Simulation summary

crystal	system	theory	remark	result
theta-Al2O3	vacant O site, charge +1, spin 1/2, on the O site with 3 Al at a mean 1.83 Å, about Cs symmetry, nucleus: Al with 3 O at 1.74 to 1.77 Å, with the most spin	HSE06	this charge is never the stable one	e²qQ/h of ²⁷Al 10.7 MHz; EFG asymmetry parameter η 0.43; integrated spin magnetization in the atom's Voronoi volume 0.423 electrons; N_s↑ − N_s↓ in the atom's PAW sphere 0.049 electrons; p-orbital spin population in the atom's PAW sphere 0.067 electrons; d contribution to the site's PAW-sphere spin magnetisation 0.011 electrons
w-AlN	interstitial N, charge 0, spin 1/2, about Cs symmetry, nucleus: Al with 4 N at 1.84 to 1.87 Å, 1.84 Å from the atom with the most spin	PBEsol on HSE06 geometries	-	e²qQ/h of ²⁷Al 5.01 MHz; integrated spin magnetization in the atom's Voronoi volume 0.012 electrons